Computed values

Crystal, Case, Functional, Remark, Result
the reaction chd* → cyclo[CH2CHCHCHCHCH]* + H* on Rh(111) precovered with 1.9 (Cp) per nm², "1.57 nm² cell, chd: 1,3-cyclohexadiene", harmonic transition-state theory on rev-vdW-DF2, "this method missed its lab check on clean surfaces' barriers; may be too fast, as any rise to the separated fragments isn't counted", log10 of the forward rate constant in s⁻¹ (200 °C) 10.1; log10 of the forward rate constant in s⁻¹ (300 °C) 10.6; log10 of the forward rate constant in s⁻¹ (400 °C) 11.0
RuF5* → RuF4* + F* on Ru(0001) precovered with 11.8 H/nm², supercell area of 1.02 nm², harmonic transition-state theory on r²SCAN+rVV10//rev-vdW-DF2, "the same calculation in rev-vdW-DF2 missed its lab check on clean surfaces' barriers; may be too fast, as any rise to the separated fragments isn't counted", "log10 of the forward rate constant in s⁻¹ (200 °C) 10.3; log10 of the forward rate constant in s⁻¹ (300 °C) 10.9; log10 of the forward rate constant in s⁻¹ (400 °C) 11.3; log10 of the reaction probability per collision from the gas (300 °C, if the layer doesn't block it) 0.0"
the reaction OCHC(C)CHO* → CHC(C)CHO* + O* on Ir(100), -, harmonic transition-state theory on r²SCAN+rVV10//rev-vdW-DF2, the same calculation in rev-vdW-DF2 missed its lab check on barriers, "log10 of the forward rate constant in s⁻¹ (200 °C) -1.9; log10 of the forward rate constant in s⁻¹ (300 °C) 0.8; log10 of the forward rate constant in s⁻¹ (400 °C) 2.8; log10 of the backward rate constant in s⁻¹ (300 °C, per site at unit coverages) 5.0"
CCO* dissociation to C2* + O* on O/Mo(321) with an initial coverage of 18.9 O atoms/nm², supercell area of 1.11 nm², harmonic transition-state theory on optB88-vdW//rev-vdW-DF2, "the same calculation in rev-vdW-DF2 missed its lab check on clean surfaces' barriers; the surface itself rearranges; the layer rearranges into a lower form than its reference; an adsorbed state may be short-lived; the layer has a lower arrangement that the search missed; the barrier may be too high, as the path starts above the reactants' lowest state; counts from the reactant's rearranged layer; the top may be too high, as its layer is in a higher form than the reactant's; may include a further rebuilding of the surface", log10 of the forward rate constant in s⁻¹ (200 °C) -25.1; log10 of the forward rate constant in s⁻¹ (300 °C) -18.7; log10 of the forward rate constant in s⁻¹ (400 °C) -14.2